DFT results

## Na + Co system (two neutral atoms in free space), lowest state found, E(AB) − E(A) − E(B)
scalar-relativistic Hartree-Fock results
remark: not checked against measurements
interaction energy (1 Å apart): 54.21 eV
interaction energy (1.1 Å apart): 35.24 eV
interaction energy (1.2 Å apart): 23.08 eV
interaction energy (1.3 Å apart): 15.59 eV
interaction energy (1.4 Å apart): 10.99 eV
interaction energy (1.5 Å apart): 8.105 eV

## K + W system (two neutral atoms in free space), lowest state found, E(AB) − E(A) − E(B)
scalar-relativistic LDA results
remark: not checked against measurements
interaction energy (0.7 Å apart): 601.4 eV
interaction energy (0.8 Å apart): 361.4 eV
interaction energy (0.9 Å apart): 221.7 eV

## an isolated pair of neutral Ar and Pt atoms, lowest electronic state found, relative to the separate atoms
scalar-relativistic r2SCAN results
remark: not checked against measurements
interaction energy (0.3 Å apart): 8116.3 eV
interaction energy (0.35 Å apart): 5451.4 eV
interaction energy (0.4 Å apart): 3772.1 eV
interaction energy (0.45 Å apart): 2664.1 eV
interaction energy (0.5 Å apart): 1926.3 eV
interaction energy (0.6 Å apart): 1076.8 eV

## Rb + Pb system (two neutral atoms in free space), lowest state found, E(AB) − E(A) − E(B)
scalar-relativistic CCSD(T) results
remark: not checked against measurements
interaction energy (0.45 Å apart): 5023.0 eV
interaction energy (0.5 Å apart): 3583.3 eV
interaction energy (0.6 Å apart): 1961.5 eV
interaction energy (0.7 Å apart): 1158.6 eV
interaction energy (0.8 Å apart): 707.4 eV
interaction energy (0.9 Å apart): 439.7 eV